First-principles data

Calculations on the gas-phase reaction SiF2(OH)2 → SiF2(OH) + OH with a collision-limit estimate on ωB97M(2)//PBE0-D3(BJ) (remark: not checked against measurements) yield a log10 of an upper bound on the high-pressure rate constant in s⁻¹ at 200 °C of -45.3, a log10 of an upper bound on the high-pressure rate constant in s⁻¹ at 300 °C of -34.3 and a log10 of an upper bound on the high-pressure rate constant in s⁻¹ at 400 °C of -26.5. Calculations on the gas-phase reaction Ru(acnac)2 → Ru(acnac) + acnac (acnac: 4-methylamino-3-penten-2-onato) with a collision-limit estimate on ωB97M(2)//PBE0-D3(BJ) (remark: not checked against measurements) yield a log10 of an upper bound on the high-pressure rate constant in s⁻¹ at 200 °C of -28.0, a log10 of an upper bound on the high-pressure rate constant in s⁻¹ at 300 °C of -19.3 and a log10 of an upper bound on the high-pressure rate constant in s⁻¹ at 400 °C of -13.2. With a collision-limit estimate on ωB97M-V//PBE0-D3(BJ), we obtain for the gas-phase reaction [Zn(SiMe3)2]2 → 2 Zn(SiMe3)2 (remark: not checked against measurements; the dimer is a loose pair; at the collision or kT/h limit) a log10 of an upper bound on the high-pressure rate constant in s⁻¹ at 200 °C of 13.0. With a collision-limit estimate on r²SCAN-D4//PBE0-D3(BJ), we obtain for the gas-phase reaction [Sr(Me-amd)2]2 → 2 Sr(Me-amd)2 (Me-amd: N,N'-dimethylacetamidinato) (remark: not checked against measurements) a log10 of an upper bound on the high-pressure rate constant in s⁻¹ at 200 °C of -0.9, a log10 of an upper bound on the high-pressure rate constant in s⁻¹ at 300 °C of 2.6 and a log10 of an upper bound on the high-pressure rate constant in s⁻¹ at 400 °C of 5.1. With a collision-limit estimate on ωB97M-V//PBE0-D3(BJ), we obtain for the gas-phase reaction GeCl2(OH2) → GeCl2 + H2O (remark: not checked against measurements) a log10 of an upper bound on the high-pressure rate constant in s⁻¹ at 200 °C of 10.8, a log10 of an upper bound on the high-pressure rate constant in s⁻¹ at 300 °C of 11.8 and a log10 of an upper bound on the high-pressure rate constant in s⁻¹ at 400 °C of 12.5. With a collision-limit estimate on ωB97M-V//PBE0-D3(BJ), we obtain for the gas-phase reaction Cu(nacnac)(PH3) → Cu(nacnac) + PH3 (nacnac: N,N'-dimethyl-2,4-pentanediiminato) (remark: not checked against measurements) a log10 of an upper bound on the high-pressure rate constant in s⁻¹ at 200 °C of 5.6, a log10 of an upper bound on the high-pressure rate constant in s⁻¹ at 300 °C of 7.6 and a log10 of an upper bound on the high-pressure rate constant in s⁻¹ at 400 °C of 8.9. With a collision-limit estimate on CCSD(T)//PBE0-D3(BJ), we obtain for the gas-phase reaction ZrF(OMe)3 → Zr(OMe)3 + F (remark: not checked against measurements) a log10 of an upper bound on the high-pressure rate constant in s⁻¹ at 200 °C of -53.0, a log10 of an upper bound on the high-pressure rate constant in s⁻¹ at 300 °C of -40.6 and a log10 of an upper bound on the high-pressure rate constant in s⁻¹ at 400 °C of -31.9. Calculations on the gas-phase reaction Ni(CO)3(PMe3) → Ni(CO)3 + PMe3 with a collision-limit estimate on ωB97M(2)//PBE0-D3(BJ) (remark: not checked against measurements) yield a log10 of an upper bound on the high-pressure rate constant in s⁻¹ at 200 °C of -1.7, a log10 of an upper bound on the high-pressure rate constant in s⁻¹ at 300 °C of 1.9 and a log10 of an upper bound on the high-pressure rate constant in s⁻¹ at 400 °C of 4.4. Calculations on the gas-phase reaction Sn(SiH3)4 → Sn(SiH3)3 + SiH3 with a collision-limit estimate on PBE0-D3(BJ) (remark: not checked against measurements) yield a log10 of an upper bound on the high-pressure rate constant in s⁻¹ at 200 °C of -9.7, a log10 of an upper bound on the high-pressure rate constant in s⁻¹ at 300 °C of -4.7 and a log10 of an upper bound on the high-pressure rate constant in s⁻¹ at 400 °C of -1.1. With a collision-limit estimate on ωB97M(2)//PBE0-D3(BJ), we obtain for the gas-phase reaction PMe2(OiPr) → PMe2 + OiPr (remark: not checked against measurements) a log10 of an upper bound on the high-pressure rate constant in s⁻¹ at 200 °C of -20.9, a log10 of an upper bound on the high-pressure rate constant in s⁻¹ at 300 °C of -13.8 and a log10 of an upper bound on the high-pressure rate constant in s⁻¹ at 400 °C of -8.9. Calculations on the gas-phase reaction AlMe2Ph → AlMe2 + Ph with a collision-limit estimate on PBE0-D3(BJ) (remark: not checked against measurements) yield a log10 of an upper bound on the high-pressure rate constant in s⁻¹ at 200 °C of -22.4, a log10 of an upper bound on the high-pressure rate constant in s⁻¹ at 300 °C of -15.2 and a log10 of an upper bound on the high-pressure rate constant in s⁻¹ at 400 °C of -10.1. Calculations on the gas-phase reaction TiCp(NEt2)3 → TiCp(NEt2)2 + NEt2 with a collision-limit estimate on ωB97M(2)//PBE0-D3(BJ) (remark: not checked against measurements) yield a log10 of an upper bound on the high-pressure rate constant in s⁻¹ at 200 °C of -9.2, a log10 of an upper bound on the high-pressure rate constant in s⁻¹ at 300 °C of -3.9 and a log10 of an upper bound on the high-pressure rate constant in s⁻¹ at 400 °C of -0.2. With a collision-limit estimate on r²SCAN-D4//PBE0-D3(BJ), we obtain for the gas-phase reaction SnH2(thf) → SnH2 + THF (thf: tetrahydrofuran) (remark: not checked against measurements) a log10 of an upper bound on the high-pressure rate constant in s⁻¹ at 200 °C of 8.5, a log10 of an upper bound on the high-pressure rate constant in s⁻¹ at 300 °C of 9.9 and a log10 of an upper bound on the high-pressure rate constant in s⁻¹ at 400 °C of 10.9. With a collision-limit estimate on ωB97M-V//PBE0-D3(BJ), we obtain for the gas-phase reaction Bi(NiPr2)3 → Bi(NiPr2)2 + NiPr2 (remark: not checked against measurements) a log10 of an upper bound on the high-pressure rate constant in s⁻¹ at 200 °C of 4.3, a log10 of an upper bound on the high-pressure rate constant in s⁻¹ at 300 °C of 7.4 and a log10 of an upper bound on the high-pressure rate constant in s⁻¹ at 400 °C of 9.4. Calculations on the gas-phase reaction ZrCl3(NHEt) → ZrCl3 + NHEt with a collision-limit estimate on ωB97M-V//PBE0-D3(BJ) (remark: not checked against measurements) yield a log10 of an upper bound on the high-pressure rate constant in s⁻¹ at 200 °C of -24.6, a log10 of an upper bound on the high-pressure rate constant in s⁻¹ at 300 °C of -17.0 and a log10 of an upper bound on the high-pressure rate constant in s⁻¹ at 400 °C of -11.7. With a collision-limit estimate on r²SCAN-D4//PBE0-D3(BJ), we obtain for the gas-phase reaction GaMe2(hmds) → GaMe2 + hmds (hmds: bis(trimethylsilyl)amido) (remark: not checked against measurements) a log10 of an upper bound on the high-pressure rate constant in s⁻¹ at 200 °C of -20.8, a log10 of an upper bound on the high-pressure rate constant in s⁻¹ at 300 °C of -13.6 and a log10 of an upper bound on the high-pressure rate constant in s⁻¹ at 400 °C of -8.5. Calculations on the gas-phase reaction VO(OiPr)3 → V(OiPr)3 + O with a collision-limit estimate on ωB97M(2)//PBE0-D3(BJ) (remark: not checked against measurements; the functionals disagree widely) yield a log10 of an upper bound on the high-pressure rate constant in s⁻¹ at 200 °C of -53.9, a log10 of an upper bound on the high-pressure rate constant in s⁻¹ at 300 °C of -41.0 and a log10 of an upper bound on the high-pressure rate constant in s⁻¹ at 400 °C of -32.0. Calculations on the gas-phase reaction RhF3 → RhF2 + F with a collision-limit estimate on CCSD(T)//PBE0-D3(BJ) (remark: not checked against measurements; the program warned about an electronic state) yield a log10 of an upper bound on the high-pressure rate constant in s⁻¹ at 200 °C of -7.0, a log10 of an upper bound on the high-pressure rate constant in s⁻¹ at 300 °C of -3.0 and a log10 of an upper bound on the high-pressure rate constant in s⁻¹ at 400 °C of -0.2. Calculations on the gas-phase reaction AlMe2Cl(NH2Me) → AlMe2Cl + MeNH2 with a collision-limit estimate on PBE0-D3(BJ) (remark: not checked against measurements) yield a log10 of an upper bound on the high-pressure rate constant in s⁻¹ at 200 °C of 4.3, a log10 of an upper bound on the high-pressure rate constant in s⁻¹ at 300 °C of 6.7 and a log10 of an upper bound on the high-pressure rate constant in s⁻¹ at 400 °C of 8.3. With a collision-limit estimate on CCSD(T)//PBE0-D3(BJ), we obtain for the gas-phase reaction Ti(OMe)3(OSiMe3) → Ti(OMe)3 + OSiMe3 (remark: not checked against measurements) a log10 of an upper bound on the high-pressure rate constant in s⁻¹ at 200 °C of -32.2, a log10 of an upper bound on the high-pressure rate constant in s⁻¹ at 300 °C of -22.9 and a log10 of an upper bound on the high-pressure rate constant in s⁻¹ at 400 °C of -16.3. With a collision-limit estimate on r²SCAN-D4//PBE0-D3(BJ), we obtain for the gas-phase reaction [CaBr2]2 → 2 CaBr2 (remark: not checked against measurements) a log10 of an upper bound on the high-pressure rate constant in s⁻¹ at 200 °C of -5.3, a log10 of an upper bound on the high-pressure rate constant in s⁻¹ at 300 °C of -1.4 and a log10 of an upper bound on the high-pressure rate constant in s⁻¹ at 400 °C of 1.4. With a collision-limit estimate on PBE0-D3(BJ), we obtain for the gas-phase reaction SnH3(vinyl) → SnH3 + vinyl (remark: not checked against measurements) a log10 of an upper bound on the high-pressure rate constant in s⁻¹ at 200 °C of -15.4, a log10 of an upper bound on the high-pressure rate constant in s⁻¹ at 300 °C of -9.6 and a log10 of an upper bound on the high-pressure rate constant in s⁻¹ at 400 °C of -5.4. With a collision-limit estimate on CCSD(T)//PBE0-D3(BJ), we obtain for the gas-phase reaction TaF4(NMe2) → TaF3(NMe2) + F (remark: not checked against measurements) a log10 of an upper bound on the high-pressure rate constant in s⁻¹ at 200 °C of -48.3, a log10 of an upper bound on the high-pressure rate constant in s⁻¹ at 300 °C of -36.8 and a log10 of an upper bound on the high-pressure rate constant in s⁻¹ at 400 °C of -28.8. Calculations on the gas-phase reaction TiEtCl3 → TiCl3 + Et with a collision-limit estimate on r²SCAN-D4//PBE0-D3(BJ) (remark: not checked against measurements) yield a log10 of an upper bound on the high-pressure rate constant in s⁻¹ at 200 °C of -4.2, a log10 of an upper bound on the high-pressure rate constant in s⁻¹ at 300 °C of -0.1 and a log10 of an upper bound on the high-pressure rate constant in s⁻¹ at 400 °C of 2.7.